Calculated properties

According to HSE06, a neutral P monovacancy (V_P) (site 4 of 6) in Ga4NP3 (Cm, No. 8) (32-atom simulation cell) has a theoretical largest spacing between adjacent energy levels near the Fermi level of 0.887 eV and a theoretical HOMO-LUMO gap of 0.000 eV.
According to PBEsol, a neutral Zn vacancy (site 3 of 3) in Mg3CdZn3O7 (Cm) (28-atom cell) has a theoretical largest spacing between adjacent energy levels near the Fermi level of 1.242 eV and a theoretical HOMO-LUMO gap of 0.000 eV.